Within r2SCAN+rVV10, a Ru interstitial defect (Ruᵢ) in cubic ordered AlSb₀.₇₅As₀.₂₅ in P-43m (ordered alloy) (remark: the spin is unsure; a lower state may be missing) is found to have a Ru site-projected magnetic moment inside the PAW augmentation sphere, defect charge -1 of 0.79 μ_B.